Calculated properties

Calculations on a defect pair of a Mg atom occupying a Ga lattice site and a Zn atom occupying a Ga lattice site in monoclinic Ga2O3 (charge 0, spin 1, on the Ga site with 4 O at a mean 1.84 Å and the Ga site with 6 O at a mean 2.00 Å, about C1 symmetry, nucleus: O with 3 Ga at 1.86 to 2.00 Å, 2.49 Å from the atom with the most spin) with r2SCAN on HSE06 geometries (remark: the ground state is unsure) yield a quadrupole coupling eQVzz/h of ¹⁷O of 2.75 MHz and a net spin on the atom (in its Voronoi cell) of 0.164 electrons.
With DD-r2SCAN, we obtain for a defect pair of a Hf atom occupying an Al lattice site and a Mg atom occupying an Al lattice site in θ-Al2O3 (ground-state configuration in each charge state) (remark: not checked against measurements) a relaxation volume (charge -1, Fermi level at the valence band top) of 16.8 Å³ and a relaxation volume (charge -1, Fermi level at the conduction band bottom) of 9.6 Å³.
Calculations on an O atom (bonded to 4 Zn; 3.04 Å from the defect) at interstitial H (charge -1; as H on metal; nearest metals Zn at 1.7 Å, In at 1.9 Å, Zn at 2.7 Å, Zn at 2.8 Å and Zn at 3.0 Å) in indium zinc oxide (amorphous, 1 In per 5 Zn) with r2SCAN meta-GGA (remark: such values missed their lab check; a learned potential made the glass; usually not the lowest form at this charge; includes a lasting rearrangement of the glass) yield a quadrupole coupling C_Q of ¹⁷O of 2.36 MHz and a field-gradient asymmetry η of 0.80.
Calculations on the reaction Rh(CH2CHCHCH2)(Cp)* + O* → Rh(CH2CHCHCH2)* + cyclo[CH(O)CHCHCHCH]* on Rh(211) precovered with 7.9 O per nm² (1.78 nm² cell) with optB88-vdW//rev-vdW-DF2 (remark: the same calculation in rev-vdW-DF2 missed its lab check on clean surfaces' barriers; the surface itself rearranges; the layer rearranges into a higher form than its reference, and a lower one may exist; the clean surface's value is doubtful; only an estimate, as no saddle converged; the clean surface's cell may differ in width) yield an energy of the transition state less that on the clean surface, both relative to the gas of 3.60 eV.
Calculations on migration of the Br interstitial in TiAlN2 (#141) (host N pushed off its site and replaced by Br in the relaxed initial state) with PBEsol on rescaled r2SCAN geometries (remark: not checked against measurements; the small cell strains the interstitial, raising its energy; the small cell strains the saddle, raising its energy; a lower path may have been missed) yield a migration barrier for diffusion in three dimensions (without zero-point energy) of 4.52 eV and a migration barrier for diffusion in three dimensions (with zero-point energy from r2SCAN) of 4.51 eV.
With LAK on r2SCAN geometries, we obtain for an H atom (of a hydroxyl; nearest O at 0.989 and 1.92 Å; its O has Ga at 2.08 Å (which has 5 O), In at 2.18 Å (5 O), In at 2.38 Å (6 O)) at interstitial H (charge +1; as a hydroxyl; nearest metals Ga at 2.4 Å, Zn at 2.5 Å, In at 2.6 Å, In at 2.8 Å and Zn at 3.4 Å) in amorphous mixed oxide of indium, gallium and zinc in the atomic proportions 1:4:1 (remark: such values missed their lab check, which had only other elements; a learned potential made the glass) a quadrupole coupling C_Q of ²H of 0.225 MHz and a field-gradient asymmetry η of 0.04.
With harmonic transition-state theory on optB88-vdW//rev-vdW-DF2, we obtain for HCl* + * → Cl* + H* on Al-terminated NiAl(100), with * a surface site (remark: the same calculation in rev-vdW-DF2 missed its lab check on barriers; probably too high; no saddle, as the path falls straight to the products; a reactant or product has no intact minimum) a log10 of the backward rate constant in s⁻¹ (300 °C, per site at unit coverages) of -4.5.
With r2SCAN meta-GGA, we obtain for a defect pair of a Te atom occupying an As lattice site and an Al vacancy in B3 AlAs (charge -2, atom: Te with 3 Al at 2.63 Å, part of the defect) a Bader charge of Te (ground state) of -1.29 e.
Calculations on a Ca atom occupying an In lattice site in bixbyite In2O3 (#206) (In site with C2 symmetry, charge state +1) with r2SCAN meta-GGA yield an on-site force constant of Ca (softest direction) of 10.8 eV/Å², an on-site force constant of Ca (intermediate direction) of 14.5 eV/Å² and an on-site force constant of Ca (stiffest direction) of 17.0 eV/Å².
Calculations on a free-standing (101) film of 6 cation layers cut from anatase (I41/amd) TiO2 (2×1 cell, bare, doped with 1 Al for Ti and 1 interstitial H per 39 Å² cell, dopants in the middle layers) with one-shot HSE06 on r2SCAN+rVV10 orbitals and geometries (remark: not checked against measurements; one-shot gaps come out too wide in this compound; the k-mesh can miss a band edge) yield an electron affinity (mean of both faces) of 4.16 eV and a calculated band gap (counting any surface states) of 4.23 eV.
Calculations on SiH3N(CH3)2* → SiH2N(CH3)2* + H* on Ni/Si-terminated NiSi(111) with 3.5 preadsorbed N(CH3)2 per nm² (in-plane cell area 1.16 nm²) with RPBE//rev-vdW-DF2 (remark: the barrier may be far too high, as the path may not begin at the reactant's lowest pose; getting through the layer probably has a higher barrier; it binds differently on the clean surface; the clean surface's value is doubtful) yield an energy of the transition state less that on the clean surface, both relative to the gas of 1.85 eV.
Calculations on a defect pair of a Ta atom occupying a W lattice site and a H interstitial in 2H-WSe2 (2H polytype, at the measured lattice, charge 0, atom: Se with 2 W at 2.54 Å and 1 Ta at 2.55 Å, 2.5 Å from the defect) with PBEsol ΔSCF on r2SCAN geometries (remark: such values missed their lab check, which had only other elements) yield a core-level Se 3d binding-energy shift (relative to the perfect crystal) of -0.21 eV.
With PBEsol on rescaled r2SCAN geometries, we obtain for a freestanding 0.81-nm-thick (101)-oriented thin film of Al3Hf (#139) (Al3Ti-type (D022), 9 atomic planes, Al termination on both sides, truncated 0.90 Å above the next Al layer, 300 K, transport direction [1-1-1]) (remark: not checked against measurements; partly reconstructed from the ideal cut) a ballistic conductance per width of 3.12 G₀/nm, a ballistic conductance per cross-sectional area of 0.300 ×10¹⁵ S/m², a ratio to the bulk's ballistic conductance per area of 0.619 and a ratio to the bulk's conductivity (at the same constant relaxation time) of 0.478.
Calculations on Mg migration by the vacancy mechanism in Ta2N (P-31m) (on Ta's site, paired with a vacancy of Ta) with r2SCAN meta-GGA (remark: this method missed its lab check) yield an activation energy of diffusion at a fixed vacancy concentration of 3.81 eV.
Calculations on a defect pair of a Ca atom occupying an Al lattice site and an O atom occupying a N lattice site in 2H-AlN (charge 0, atom: O with 3 Al at 1.86 to 1.88 Å and 1 Ca at 2.21 Å, part of the defect) with HSE06 ΔSCF on r2SCAN geometries (remark: such values missed their lab check) yield a core-level O 1s binding-energy shift (relative to O on N's site at charge +1) of -1.05 eV.
With HSE06 on r2SCAN+rVV10 geometries, we obtain for monoclinic (P21/c) HfO2 where Sc occupies 6.25% of the cation sites and H occupies 3.12% of the anion sites (unstressed, disorder represented by a single Hf30Sc2O62H2 quasirandom cell) (remark: not checked against measurements) an energy relative to the polar Pca21 phase of -74.6 meV per formula unit.
Calculations on HfO2 (polar orthorhombic, No. 29) doped with Ca and Ta on 3.12% and 6.25% of the cation sites respectively (fully relaxed, one Hf29Ta2CaO64 SQS, uniform shift-across (SA) switching path through Pbcm, O passing through the cation planes) with r2SCAN+rVV10 yield a mean travel of the anions relative to the cations of 0.688 Å and an effective charge of an anion over its travel of -2.04 e.
With r2SCAN ΔSCF on r2SCAN+rVV10 geometries, we obtain for a C atom (in C2H6N; bonded to 3 H and N; one of 2 alike) of the adsorbed product of the step SiH(NMe2)3 → SiH(NMe2)2* + NMe2* on bare Ge(100), with buckled dimers (p(2×2)) (coverage 0.78 per nm²) (remark: not checked against measurements; the product may have lower forms) a core-level C 1s binding-energy shift (relative to C bonded to 3 H and N in gaseous SiH(NMe2)3) of -1.07 eV, an initial-state part of the C 1s shift (relative to C bonded to 3 H and N in gaseous SiH(NMe2)3) of 0.65 eV and a final-state (screening) part of the C 1s shift (relative to C bonded to 3 H and N in gaseous SiH(NMe2)3) of -1.72 eV.
Calculations on arsenic-doped diamond (Fd-3m, 3.12% of C sites substituted, 5.5×10²¹ cm⁻³) (neutral dopants in a periodic supercell, undoped r2SCAN lattice parameters, without SOC) with TASK on r2SCAN geometries (remark: the same calculation in HSE06 missed its lab check) yield an optical effective mass of the electrons of 0.456 m_e and a unscreened plasma energy of 4.09 eV.
With r2SCAN meta-GGA, we obtain for an O atom (bonded to 2 In and 1 Zn; 3.11 Å from the defect) at an O vacancy (charge 0; the missing O was bonded to 2 In and 1 Zn; nearest metals In at 1.7 Å, In at 1.9 Å, Zn at 2.0 Å, Zn at 2.9 Å and Ga at 3.6 Å) in amorphous mixed oxide of indium, gallium and zinc in the atomic proportions 2:1:2 (remark: not checked against measurements; a learned potential made the glass; with the core hole its sign may differ) an initial-state O 1s binding-energy shift (relative to its element's mean in the defect-free film) of -0.64 eV and an initial-state O 1s binding-energy shift (relative to the same atom without the defect) of 0.07 eV.
With DFT (PBEsol), we obtain for H diffusion along the Σ5 (310)[001] symmetric tilt grain boundary in fcc Cu (remark: the same calculation in r2SCAN missed its lab check) a segregation energy from its most stable site in bulk Cu (negative if bound) of -0.22 eV.
With rev-vdW-DF2, we obtain for HCOOH adsorbed on Mo(321) with an I precoverage of 5.4 nm⁻² (in-plane cell area 1.11 nm²) (remark: the layer rearranges into a higher form than its reference, and a lower one may exist) a net Bader charge on the adsorbate of -1.01 e, a work function change on adsorption of 0.02 eV and a highest harmonic wavenumber of the adsorbate of 3244 cm-1.
With DD-PBE0 on HSE06 geometries, we obtain for a Sc atom occupying a Sn lattice site in rutile SnO2 (charge +1, spin 1, about C2v symmetry, nucleus: Sn with 6 O at 2.01 to 2.18 Å, 2.18 Å from the atom with the most spin, mean of 2 alike) (remark: the isotropic part lacks core polarization) an isotropic ¹¹⁹Sn hyperfine coupling a of 54.5 MHz and an axial ¹¹⁹Sn hyperfine coupling b (A∥ = a + 2b) of 2.78 MHz.
Calculations on Hf on Si's site next to Sn on Si's site in alpha-quartz SiO2 (P3221) (charge +1, spin 1/2, about C1 symmetry, nucleus: Si with 4 O at 1.60 to 1.62 Å, 4.67 Å from the atom with the most spin) with r2SCAN on HSE06 geometries yield a net spin on the atom (in its Voronoi cell) of 0.000 electrons.
With binary-encounter-Bethe (BEB) theory on G0W0 levels//ωB97X-D3(BJ), we obtain for gaseous NHSiMe3 (name: trimethylsilylaminyl radical) (remark: not checked against measurements) an electron energy at the peak of the ionization cross section of 71 eV.
With rev-vdW-DF2//r2SCAN+rVV10, we obtain for the reaction NH3(g) → N(surface) + 3/2 H2(g) on clean CoSi2(111) (Si-Co-Si trilayer at the surface) after uptake of 8.2 N/nm² (surface area of 1.10 nm² per cell) (remark: not checked against measurements; a rebuilt layer, which a real surface needn't reach) a mean reaction energy (from zero up to this coverage) of -0.12 eV.
Calculations on the reaction Ru(cymene)(chd)* → Ru(cyclo[C(CH(CH3)2)CHCHC(CH2)CHCH])(chd)* + H* on Ru(0001) precovered with 7.5 O per nm² (1.59 nm² cell, chd: 1,3-cyclohexadiene, cymene: p-cymene) with r2SCAN+rVV10//rev-vdW-DF2 (remark: the same calculation in rev-vdW-DF2 missed its lab check on clean surfaces' barriers; any barrier to entering the layer is left out) yield an energy of the transition state relative to the gas-phase reactant of -0.95 eV.
With HSE06-D3(BJ)//r2SCAN+rVV10, we obtain for the reaction Cd* + F* + H(Me2amd)(g) → Cd(Me2amd)* + HF(g) (Me2amd = N,N'-dimethylacetamidinate) at a top Cd atom (originally bonded to 7 F) on CdF2 surface with (111) orientation (surface area of 1.50 nm² per cell) (remark: not checked against measurements; a state may be metastable) a reaction energy of the ligand's uptake of 0.09 eV.
Calculations on gaseous BO (name: boron monoxide) with binary-encounter-Bethe (BEB) theory on Hartree-Fock orbitals with an ωB97M-V threshold (remark: this method missed its lab check) yield a peak total electron-impact ionization cross section of 3.00 Å².
Calculations on a Sn atom occupying a Zn lattice site in ordered Mg0.5Zn0.5Se (#115) (ordered alloy) with DD-RSH-CAM yield a zero phonon line (electron capture at charge +2) of 1.92 eV, a relaxation energy (electron capture at charge +2) of 0.62 eV, a mean phonon energy (electron capture at charge +2) of 27 meV, a lower bound on the Huang Rhys factor (electron capture at charge +2) of 23.1, a classical barrier to nonradiative capture (electron capture at charge +2) of 0.69 eV and an emission peak if radiative (electron capture at charge +2) of 1.30 eV.
With PBEsol on HSE06 geometries, we obtain for a Cr atom occupying a Ti lattice site in anatase TiO2 (#141) (charge 0, spin 1, about C2v symmetry, nucleus: O with 3 Ti at 1.93 to 1.98 Å, 3.8 Å from the atom with the most spin, mean of 4 alike) an isotropic ¹⁷O hyperfine coupling a of 0.27 MHz, an axial ¹⁷O hyperfine coupling b (A∥ = a + 2b) of 0.25 MHz, a quadrupole coupling eQVzz/h of ¹⁷O of -0.89 MHz and a net spin on the atom (in its Voronoi cell) of -0.003 electrons.
Calculations on O-vacancy defect near the interface of an amorphous Al2O3 film on amorphous SiO2 (6.1 Å into the amorphous SiO2 from interface 1, total charge 0, reaction: among the atoms of Si-Si + a free H atom, a step that forms Si-H) with r2SCAN+rVV10 (remark: one path at one site in one model; may include a change elsewhere in the stack; the start is hardly a minimum; not checked against measurements) yield an energy of the initial state relative to the neutral site alone and a free H atom of -0.14 eV.